| formula | symmetry | system | method | remark | result |
|---|---|---|---|---|---|
| Si-substituted ZrO<sub>2</sub> with the tetragonal P42/nmc structure and an Si cation fraction of 6.25% | - | in-plane lattice fixed to the polar phase's (111) plane at -1% biaxial strain, most stable orientation of this phase, one Zr<sub>30</sub>Si<sub>2</sub>O<sub>64</sub> special quasirandom structure | r2SCAN+rVV10 | - | V per cation 33.55 Å³; mean in-plane stress (tensile positive) 0.4 GPa |
| wurtzite zinc oxide | #186 | defect pair of a vacant zinc site and a tin atom occupying a zinc lattice site, charge 0, atom: O with 1 Sn at 1.93 Å and 2 Zn at 1.95 Å, 1.9 Å from the defect | PBEsol ΔSCF on r2SCAN geometries | such values missed their lab check | O 1s BE shift vs. pristine crystal 0.06 eV |
| amorphous HfO2 with 6.7 OH per nm² | - | reaction [C2F3O2]* + HfCp(NMe2)3 → NMe2* + [C2F3O2]Hf(C5H5)(NMe2)2* (HfCp(NMe2)3 = (cyclopentadienyl)tris(dimethylamido)hafnium) at a full inhibitor layer of CF3COOH (bound by CF3COOH + OH* → C2O2F3* + H2O; 4.2 per nm²), 1.19 nm² cell, gas at 10 Pa | transition-state theory on HSE06-D3(BJ)//r2SCAN+rVV10 | not checked against measurements; an unconfirmed saddle; one patch of a glass that a learned potential made; the product can fall back, so it assumes a further step that takes 1 s; with estimated vibrations | log10(r<sub>net</sub> / s⁻¹) per site at 150 °C, competing reactions neglected -18.1; log10(r<sub>net</sub> / s⁻¹) per site at 250 °C, competing reactions neglected -18.0; log10(r<sub>net</sub> / s⁻¹) per site at 350 °C, competing reactions neglected -18.0 |
| Si(111), with one H on each top Si atom | - | etch step (*Si)GeCl3 → *SiCl + GeCl2(g) (GeCl2 leaving), 1.15 nm² cell | transition-state theory on rev-vdW-DF2//r2SCAN+rVV10 | r2SCAN+rVV10 missed its lab check on barriers | barrier-crossing rate constant at 25 °C, expressed as log10(k/s⁻¹) -3.2; barrier-crossing rate constant at 250 °C, expressed as log10(k/s⁻¹) 3.8; barrier-crossing rate constant at 600 °C, expressed as log10(k/s⁻¹) 7.6 |
| near-interface Si vacancy in a pseudomorphic Si<sub>0.75</sub>Ge<sub>0.25</sub>/Si(001) heterostructure | - | Δz = 2.0 Å into Si from interface 1, site with coordination 4 (all Si) | HSE06 | one site in one model; shallow levels aren't counted; a nearby site is lower; a lower state of another sort isn't counted | charge state with minimum formation energy at the Si<sub>0.75</sub>Ge<sub>0.25</sub> VBM 0.00 e; stable defect charge state at E<sub>F</sub> = E<sub>C</sub> of Si<sub>0.75</sub>Ge<sub>0.25</sub> -2 e |
| amorphous In-Zn oxide (In:Zn = 1:3) | - | O atom (bonded to 4 Zn; 3.80 Å from the defect) at an O vacancy holding one H (charge -1; as H on metal; the missing O was bonded to 1 In and 3 Zn; nearest metals Zn at 1.9 Å, Zn at 2.0 Å, Zn at 2.1 Å, In at 2.1 Å and Zn at 3.0 Å) | LAK on r2SCAN geometries | such values missed their lab check; a learned potential made the glass; it may ionize in a larger cell; metals trap two of the electrons, and in HSE06 such forms are almost never as stable as charge +1; the sign means little, as η is near 1 | ¹⁷O QCC (C_Q) -2.29 MHz |
| gaseous CrOF2 | - | name: difluorooxochromium | B2GP-PLYP-D3(BJ)//ωB97X-D3(BJ) | not checked against measurements; the double hybrid and the other functionals disagree | negative-ion vertical detachment energy 3.63 eV |
| Al atom inserted into amorphous Al<sub>3</sub>O<sub>3</sub>N | - | charge state +1, averaged over cells | r²SCAN | a learned potential made the glass; charge or spin leaves the guest in some cells | Bader atomic charge of Al at the TS of the hop 2.49 e; N↑ − N↓ at the saddle point of migration 0 μ_B; distance between Al and the closest neighboring atom in the activated state of migration 1.83 Å; strain energy of the glass at the transition state of migration 7.25 eV |
| gas-phase reaction AsH2(tBu) + HF → AsH2F + isobutane | - | - | transition-state theory on PBE0-D3(BJ) | not checked against measurements; the barrier from the reactants' complex may be much higher | decadic logarithm of the rate per molecule (s⁻¹) at T = 200 °C with 100 Pa of the co-reactant -21.1; decadic logarithm of the rate per molecule (s⁻¹) at T = 300 °C with 100 Pa of the co-reactant -16.9; decadic logarithm of the rate per molecule (s⁻¹) at T = 400 °C with 100 Pa of the co-reactant -13.9 |
| silicon-rich amorphous SiN:H network in which H makes up 13% of the atoms (Si<sub>52</sub>N<sub>56</sub>H<sub>16</sub> cell) | - | reaction Si-H + H2O → Si-OH + H2 of one molecule with one Si-H bond, at one 1.49 Å bond picked for a low transition state and for a low product, with the attacked Si bonded to 2 H and 2 N, and the leaving H to 1 Si | r2SCAN on r2SCAN+rVV10 geometries | barely checked against measurements; the glass is a bond-switching model; probably about 0.2 eV too low, to judge by coupled cluster on molecules | ΔE‡ (relative to the separated gas molecule and glass) 1.14 eV; transition-state energy above the molecule's lowest state beside the bond 1.42 eV |
| gas-phase reaction GeCl2(NMe2)2 → GeCl2(NMe2) + NMe2 | - | - | ωB97M-V//PBE0-D3(BJ) | not checked against measurements | bond dissociation enthalpy (BDE) at 298 K 293.4 kJ mol⁻¹; Δ<sub>r</sub>G (298 K, 1 bar) 233 kJ mol⁻¹; Δ<sub>r</sub>G (500 K, 1 bar) 191 kJ mol⁻¹; Δ<sub>r</sub>G (700 K, 1 bar) 149 kJ mol⁻¹ |
| β-Si3N4(0001) with 6.0 NH2 and 6.0 NH per nm² | - | reaction N-H* + N-SiH3* → (N)2SiH2* + H2 (later ligand exchange; following N-H* + SiH3(NiPr2) → N-SiH3* + HNiPr2; the grafted Si is bonded to one NH of the surface), 1.50 nm² cell | r2SCAN+rVV10 | - | zero-point correction to the activation barrier -0.04 eV; zero-point correction to ΔE<sub>rxn</sub>, to the separated products -0.20 eV |
| A-lanthanum oxide | - | zinc atom occupying a lanthanum lattice site, net magnetization 1 μB (q = 0), 0 μB (q = -1) | DD-r2SCAN | the same atoms are lower as another defect | generalised configuration coordinate offset ΔQ between the 0 and -1 charge states 3.60 amu^½ Å; largest single-atom relaxation between charge states 0 and -1 0.23 Å |
| wurtzite gallium nitride | #186 | zinc atom occupying a gallium lattice site, net magnetization 1 μB (q = 0), 0 μB (q = -1) | HSE06 | - | generalised configuration coordinate offset ΔQ between the 0 and -1 charge states 1.34 amu^½ Å; largest single-atom relaxation between charge states 0 and -1 0.10 Å |
| interstitial H in amorphous InGaZnO4 (cooled at 270 K/ps) | - | 168-atom sample no. 6, Fermi level at the conduction band minimum, against ½H2 | HISS | a learned potential made the glass; not checked against measurements | site-minimum formation energy, charge +1 -0.94 eV; defect formation energy at the lowest-energy site (q = -1, only the hydride counted for q = -1) 0.26 eV |
| the reaction CHCCHCHCCH* + O* → CHCCHCHCC* + OH* on Mo(111) | - | - | harmonic transition-state theory on rev-vdW-DF2 | this method missed its lab check on barriers | log10 of the forward reaction rate per site in s⁻¹ at unit coverages and 200 °C 0.4; log10 of the forward reaction rate per site in s⁻¹ at unit coverages and 300 °C 2.6; log10 of the forward reaction rate per site in s⁻¹ at unit coverages and 400 °C 4.2; log10 of the backward rate constant in site⁻¹ s⁻¹ at 300 °C and unit coverages 5.4 |
| the gas-phase reaction SiI2 → SiI + I | - | - | ωB97M(2)//PBE0-D3(BJ) | - | bond dissociation enthalpy (BDE) at 298 K 273.3 kJ mol⁻¹ |
| wurtzite GaN with B on 8.33% of the cation sites | - | (0001) film at 0% biaxial strain, one quasi-random Ga44B4N48 cell | LDA | not checked against measurements | stiffened longitudinal acoustic velocity along c 8.32 km s⁻¹ |
| B/P co-doped amorphous silica (3 B and 2 P per 14 Si, Si<sub>28</sub>B<sub>6</sub>P<sub>4</sub>O<sub>75</sub> supercell) | - | reaction Si-O + HF → Si-F + H-O of one molecule with one Si-O bond, for one 1.63 Å Si–O bond chosen for its low-energy transition state, attacked Si coordinated by 4 O, leaving O by 2 Si, Si–O–Si angle 126° | PBE0-D3(BJ) on r2SCAN+rVV10 geometries | the same calculation in r2SCAN+rVV10 missed its lab check on reaction energies; the glass is a bond-switching model | ΔE<sub>r</sub> with respect to the isolated gas molecule and the empty glass host (exothermic if < 0) -0.25 eV |
| breakdown of WO(C<sub>2</sub>H<sub>4</sub>)Cl<sub>3</sub> already adsorbed on tungsten (110) into WOCl<sub>3</sub>* and C<sub>2</sub>H<sub>4</sub>* | - | - | optB88-vdW//rev-vdW-DF2 | the same calculation in rev-vdW-DF2 missed its lab check; a bond is so stretched that an adsorbate may be little more than its pieces; the barrier may be far too high, as the path may not begin at the reactant's lowest pose; only an estimate, as no saddle converged | barrier height from the adsorbed reactant to the transition state 0.99 eV |
| gas-phase reaction HfCl4 + SiH(OSiH3)3 → Hf(Si(OSiH3)3)Cl3 + HCl | - | second reactant: a molecular model of a hydride; surface modeled: silica | ωB97X-D3(BJ) | the new group bends back onto the metal, which a surface may not allow | reaction entropy change ΔS at 298 K and a pressure of 1 bar -11.9 J/(mol K); change in zero-point energy on reaction -6.9 kJ mol⁻¹ |
| amorphous SiO<sub>2</sub> with a methylated surface, used as a model of SiOCH, having 2.8 Si-CH<sub>3</sub> and 1.4 OH per square nanometer | - | reaction Ru(C6H6)(chd) → Ru(C6H6)* + chd (with further changes of bonds; Ru(C6H6)(chd) = (benzene)(1,3-cyclohexadiene)ruthenium), 1.45 nm² supercell, gas pressure 10 Pa | transition-state theory on HSE06-D3(BJ)//r2SCAN+rVV10 | r2SCAN+rVV10 missed its lab check on sticking probabilities; a lower path may exist; one patch of a glass that a learned potential made; other bonds change too; the slab may have a lower form; with estimated vibrations | log10 of the first-order rate constant for reaction of the adsorbed species, in s⁻¹, at 250 °C -9.4 |
| amorphous Ga-Zn oxide (Ga:Zn = 1:5) | - | Ga atom (neighbours O at 1.83, 1.86, 1.87 and 1.97 Å; nearest metal Zn at 2.99 Å; 4.58 Å from the defect) at an O vacancy (charge +1; the missing O was bonded to 1 Ga and 2 Zn; nearest metals Ga at 1.8 Å, Zn at 1.8 Å, Zn at 1.8 Å, Zn at 3.1 Å and Zn at 3.4 Å) | r²SCAN | a learned potential made the glass; this form is never the stable one in HSE06 | l = 0 component of the spin population in the atom's PAW augmentation sphere 0.006 electrons; n<sub>p</sub>↑ − n<sub>p</sub>↓ within the atomic PAW sphere 0.006 electrons; d component of the site-projected spin magnetisation (PAW sphere) 0.001 electrons |
| monoclinic ZrO2 | P21/c | Ge on Zr's site, charge -2, atom: O with 3 Zr at 2.10 to 2.16 Å and 1 Ge at 2.70 Å, 2.7 Å from the defect | r2SCAN ΔSCF | such values missed their lab check | oxygen 1s core-electron binding energy minus its value at the same site in the defect-free lattice -0.92 eV; O 1s core-level binding energy shift relative to the average over O sites in the perfect crystal -0.70 eV; O 1s initial-state CLS vs. the equivalent site in defect-free bulk -0.82 eV; final-state contribution to the O 1s core-level shift relative to the same site in the perfect crystal -0.10 eV |
| a free-standing (001) film of 6 cation layers cut from monoclinic (P21/c) HfO2 | - | 2×1 cell, bare, doped with 2 Al for Hf and 1 O vacancy per 53 Å² cell, dopants in the outermost cation layer | LDA on r2SCAN+rVV10 geometries | not checked against measurements | Al solution energy referenced to α-Al2O3 and m-HfO<sub>2</sub> 0.157 eV per Al; dopant-induced shift in the vacuum-level step ΔE<sub>vac</sub> (dopant side minus far side) 0.35 eV |
| aqueous half-reaction [Mn(OH)3(H2O)3] + e⁻ ⇌ [Mn(OH)3(H2O)]⁻ + 2 H2O | - | - | ωB97M-V/SMD//B3LYP-D4 with no outer waters and a literature proton hydration energy | this method missed its lab check; the method's mean absolute error on like measurements is 0.49 V | E⁰ vs. standard hydrogen electrode 0.02 V |
| interstitial F at the coincidence interface of B20 CoSi(001) with Ta-terminated WC-type TaN(0001) | - | most stable site, one solute atom per 1.54 nm², matched at 8:21 surface cells, rotated by 0°, TaN strained by -0.5% and -1.5% | r²SCAN | an idealized interface, with no sites tried inside the TaN; may not be fully relaxed; the host has moments that may be an artifact; the interface was relaxed in a higher electronic state | d<sub>min</sub>(F-Ta) at the F solute 2.00 Å; d<sub>min</sub>(F-Si) at the F solute 2.52 Å; d<sub>min</sub>(F-N) at the F solute 2.58 Å; Bader partial charge of the F impurity atom -0.82 e; on-site moment of the F solute by Hirshfeld population analysis 0.00 μ_B; Voronoi cell volume of the F solute 11.4 Å³ |
| zinc-blende silicon carbide | - | lanthanum atom occupying a carbon lattice site, atoms exchanged with reservoirs of the pure elements | r2SCAN with HSE06 band edges | not converged with the cell's size; an unsure finite-size correction; not checked against measurements | defect formation energy with E<sub>F</sub> halfway between the VBM and CBM 10.28 eV; most stable charge state with the Fermi level at midgap 2 e |
| O interstitial in amorphous In-Ga-O (In:Ga = 1:1) | - | E<sub>F</sub> = E<sub>CBM</sub>, μ = ½E(O<sub>2</sub>) | HSE06 (relaxed in HSE06) | a learned potential made the glass; not checked against measurements, and a related check on crystals missed | SD of E<sub>form</sub> over sites (charge state 0) 0.16 eV; SD of E<sub>form</sub> over sites (charge state -1) 0.21 eV; SD of E<sub>form</sub> over sites (charge state -2) 0.33 eV |
| Si<sub>0.5</sub>Ge<sub>0.5</sub>(001)-2×1 with H surface coverage, in-plane lattice constant fixed to that of Si (ε = −2.0%) | - | reaction SiCl2(g) + H* → SiHCl2* (insertion in a surface bond) at a surface Si atom, periodic surface cell, 2.36 nm² | r2SCAN+rVV10 | not checked against measurements; one random arrangement of the alloy | binding energy before reaction (negative if bound) -0.65 eV; reaction energy ΔE, separated reactants → product -2.03 eV |
| rutile-phase TiO<sub>2</sub> | - | (001)-oriented film, pseudomorphic on IrO<sub>2</sub>, P42/mnm symmetry, axes of the ideal rutile cell with a ≤ b | PBEsol on r2SCAN+rVV10 geometries | not checked against measurements | average titanium Born charge along a 6.55 e; average Ti Born charge Z* parallel to b 6.55 e; mean titanium Born dynamical charge along c 7.51 e; average oxygen Born charge along a -3.27 e; average O Born charge Z* parallel to b -3.27 e; mean oxygen Born dynamical charge along c -3.75 e |
| isolated Be⁰–Cl⁰ atom pair | - | most stable electronic state found, E = 0 for the dissociated atoms | scalar-relativistic MP2 | not checked against measurements | two-body interaction energy at 0.7 Å separation 84.10 eV; two-body interaction energy at 0.8 Å separation 56.20 eV; two-body interaction energy at 0.9 Å separation 36.34 eV; two-body interaction energy at 1 Å separation 21.96 eV; two-body interaction energy at 1.1 Å separation 12.01 eV; two-body interaction energy at 1.2 Å separation 5.413 eV |